Calculated properties

formula	space group	case	method	result
Nb2Ru2Au	P4/mbm	neutral Nb-on-Au antisite, 30-atom cell, from the pure elements	DFT (r2SCAN)	formation energy E_f 0.54 eV
La2PdAgGe2	P-6m2	(11-20) surface, 6.6 Å film	r2SCAN+D3(BJ)+SOC	DOS within ~0.2 eV of EF 0.790 states/eV per atom